Calculated properties

the reaction WOF4* → WOF3* + F* on Si-terminated tetragonal WSi2(112) precovered with 7.2 H per nm², 1.24 nm² cell
functional: r²SCAN+rVV10//rev-vdW-DF2
remark: the same calculation in rev-vdW-DF2 missed its lab check on clean surfaces' barriers; the barrier may be too high, as the path starts above the reactants' lowest state; the layer rearranges into a higher form than its reference, and a lower one may exist
activation barrier from the adsorbed reactant: 0.76 eV

scission of surface-bound SiH₂OCH(CH₃)₂ into surface-bound CH₃CH(CH₃)O and SiH₂ on the Si/Ti termination of Ti₅Si₃(0001)
functional: harmonic transition-state theory on r²SCAN+rVV10//rev-vdW-DF2
remark: the same calculation in rev-vdW-DF2 missed its lab check on barriers; run without spin, with rev-vdW-DF2's change with spin added; the program warned about an electronic state; the barrier may be too low, as DFT didn't follow the whole path
log10 of the forward rate constant in s⁻¹ (200 °C): 7.0
log10 of the forward rate constant in s⁻¹ (300 °C): 8.1
log10 of the forward rate constant in s⁻¹ (400 °C): 8.9
log10 of the backward rate constant in s⁻¹ (300 °C, per site at unit coverages): -0.3

monoclinic ZrO2 (space group P21/c), Sc on Zr's site next to a vacancy of O, charge +2, spin 1/2, on the O site with 3 Zr at a mean 2.09 Å, about C1 symmetry, nucleus: Zr with 7 O at 2.04 to 2.28 Å, 4.66 Å from the atom with the most spin
functional: PBEsol on HSE06 geometries
quadrupole coupling eQVzz/h of ⁹¹Zr: -25.1 MHz
net spin on the atom (in its Voronoi cell): 0.002 electrons

SiO₂ film on the Si(001) substrate, added C atom (bonded to 3 H at 1.08 to 1.09 Å and 1 O at 1.42 Å; 4.8 Å into the amorphous SiO2 from the interface) at an O dangling bond (backed by one Si) with added CH3 (charge 0; 4.8 Å into the amorphous SiO2 from the interface) in a stack
functional: r²SCAN ΔSCF on HSE06 geometries
remark: atoms' shifts narrowly missed their lab check; one small model of the interface
core-level C 1s binding energy (from the valence band maximum of Si, calibrated to one measured line): 286.12 eV

4H-SiC, Ag on the Si site, 4H polytype, charge 0, spin 3/2, on the hexagonal site of Si, about C3v symmetry, nucleus: C with 4 Si at 1.87 to 1.89 Å, 4.78 Å from the atom with the most spin, mean of 6 alike
functional: HSE06
principal ¹³C hyperfine value (smallest in size): 2.60 MHz
principal ¹³C hyperfine value (middle in size): 2.68 MHz
principal ¹³C hyperfine value (largest in size): 7.54 MHz
core-polarization part of the isotropic ¹³C hyperfine coupling: -1.69 MHz

a-InGaZnO (In:Ga:Zn = 1:4:1), O atom (bonded to 3 Ga and 1 Zn; 3.94 Å from the defect) at interstitial H (charge -1; as a hydroxyl; nearest metals Ga at 2.3 Å, Ga at 2.5 Å, Ga at 2.5 Å, Ga at 2.9 Å and In at 3.3 Å)
functional: HSE06 on r²SCAN geometries
remark: such values missed their lab check; a learned potential made the glass; metals trap two of the electrons, and in HSE06 such forms are almost never as stable as charge +1; includes a lasting rearrangement of the glass
quadrupole coupling C_Q of ¹⁷O: 3.21 MHz

cubic Y2O3 (space group Ia-3), N on O's site next to Si on Y's site, charge +3, spin 1/2, on the Y site with 6 O at a mean 2.28 Å, about C1 symmetry, nucleus: O with 3 Y at 2.17 to 2.19 Å, 2.99 Å from the atom with the most spin
functional: r²SCAN on HSE06 geometries
quadrupole coupling eQVzz/h of ¹⁷O: 1.12 MHz
net spin on the atom (in its Voronoi cell): 0.029 electrons

monoclinic Ga₂O₃, In on the Ga site paired with Li on the Ga site, charge -1, spin 1/2, on the Ga site with 4 O at a mean 1.84 Å and the Ga site with 6 O at a mean 2.00 Å, about C1 symmetry, nucleus: O with 1 Ga at 1.98 Å, 1 Li at 2.00 Å and 1 In at 2.17 Å, with the most spin
functional: HSE06
principal ¹⁷O hyperfine value (smallest in size): 85.4 MHz
principal ¹⁷O hyperfine value (middle in size): 87.4 MHz
principal ¹⁷O hyperfine value (largest in size): -308 MHz
core-polarization part of the isotropic ¹⁷O hyperfine coupling: 113 MHz

a-InGaZnO (In:Ga:Zn = 4:2:3), O atom (neighbours Zn at 1.90 Å (which has 4 O), Zn at 1.95 Å (4 O), In at 2.20 Å (5 O), In at 2.32 Å (6 O); 2.52 Å from the defect) at an O vacancy with one H 3.4 Å away (charge -1; as H on metal; the missing O was bonded to 1 In, 1 Ga and 2 Zn; the metals nearest to the vacant site are In at 1.4 Å, In at 2.1 Å, In at 2.1 Å, Zn at 3.0 Å and Ga at 3.4 Å)
functional: r2SCAN
remark: not checked against measurements; a learned potential made the glass; metals trap two of the electrons, and in HSE06 such forms are almost never as stable as charge +1; without the cell's charged background, about 0.2 eV higher per unit of positive charge; with the core hole its sign may differ
initial-state O 1s binding-energy shift (relative to its element's mean in the defect-free film): -0.28 eV
initial-state O 1s binding-energy shift (relative to the same atom without the defect): -0.61 eV

clean AlN(10-10) surface, ordered monolayer of the alcohol C8H18O (R-OH → RO* + H*, R = octyl, H* on a surface anion), 3.24 molecules per nm², 1 per cell
functional: BEEF-vdW on rev-vdW-DF2 geometries
remark: this kind of calculation missed its lab check; such changes were mostly too negative
change in work function on coating (the step in the vacuum level, with no band bending): 0.19 eV

Lu-substituted rutile TiO₂ with interstitial hydrogen (16-f.u. supercell, 1 Lu_Ti, 1 H_i), lowest arrangement found, stress-free, space group P1
functional: PBEsol
remark: not checked against measurements; the rutile cell can't hold a distortion that may lower it; 4f levels left out
computed band gap: 2.0 eV

a-InZnO (In:Zn = 5:1), In atom (with a share of the trapped electrons; neighbours O at 2.04, 2.12 and 2.29 Å; nearest metal In at 3.03 Å; 1.57 Å from the defect) at an O vacancy (charge 0; the missing O was bonded to 3 In; nearest metals In at 1.6 Å, In at 1.9 Å, In at 2.1 Å, In at 3.6 Å and In at 3.6 Å)
functional: r2SCAN
remark: such values missed their lab check, which had only other elements; a learned potential made the glass; the sign means little, as η is near 1
quadrupole coupling C_Q of ¹¹⁵In: -331 MHz
field-gradient asymmetry η: 0.94